Calculated properties

* LaPtGe in I41md: r2SCAN resistivity at 300 K of a square wire 8 nm wide in r2SCAN 133.9 μΩ cm
* LiNa₉O₆Rb₂ in Pm: r2SCAN volume 14.8 Å³/atom